orthorhombic NbRh(100) surface (space group Pmma), outermost layer NbRh, subsurface NbRh | DFT (r2SCAN) | surface formation energy 2.3 J/m2
orthorhombic Zn2InPN4(010) surface (space group Pmn2_1), outermost layer Zn2N2, subsurface N | DFT (r2SCAN) | surface formation energy 1.2 J/m2
cubic Rh2CuGe(100) surface (space group Fm-3m), outermost layer half a layer of CuGe, subsurface 2 Rh | DFT (r2SCAN) | surface formation energy 2.2 J/m2
hexagonal V2GaC(10-10) surface (space group P6_3/mmc), outermost layer half a layer of C, subsurface V2Ga | DFT (r2SCAN) | surface formation energy 2.9 J/m2
Rb2SiAs2 (space group Ibam), (110) surface, ending in Rb over As | r2SCAN+rVV10 (remark: The ionisation energy lies outside the usual range, so it may be wrong) | surface formation energy 0.3 J/m2
hexagonal CaCuP(0001) surface (space group P6_3/mmc), outermost layer half a layer of Ca, subsurface CuP | DFT (r2SCAN) | surface formation energy 1.2 J/m2
orthorhombic Sr2WO5(101) surface (space group Pnma), outermost layer 2 O, subsurface Sr | DFT (r2SCAN) | surface formation energy 0.6 J/m2
willemite-type Zn2GeO4(11-20) surface, outermost layer O, subsurface 2 O | DFT (r2SCAN) | surface formation energy 1.1 J/m2
monoclinic C4H6Mn2O6(10-2) surface (space group P2_1/c), outermost layer H, subsurface O | r2SCAN+U+rVV10 | surface formation energy 0.3 J/m2
hexagonal SrAs2O6(10-11) surface (space group P6_3/mcm), outermost layer O, subsurface O and As | DFT (r2SCAN) | surface formation energy 0.9 J/m2
orthorhombic LaAuOSe(111) surface (space group Cmme), outermost layer half a layer of Au, subsurface La | DFT (r2SCAN) | surface formation energy 0.8 J/m2
monoclinic Ge2SbTe4(001) surface (space group C2/m), outermost layer Te, subsurface Ge | r2SCAN+rVV10 | surface formation energy 0.3 J/m2
vacancy-ordered double perovskite Rb2TiBr6(331) surface, outermost layer 2 Br (out of RbBr3), subsurface RbBr (out of RbBr3) and Ti | r2SCAN+rVV10 | surface formation energy 0.2 J/m2
Tl2Sn2S3 (space group C2/c), (110) surface, ending in Tl over S | r2SCAN+rVV10 | surface formation energy 0.3 J/m2
Sr2YInS5 (space group Cmc21), (010) surface, ending in S over In | DFT (r2SCAN) | surface formation energy 0.4 J/m2
orthorhombic HfMoSi(001) surface (space group Pnma), outermost layer Hf, subsurface Si | DFT (r2SCAN) | surface formation energy 2.6 J/m2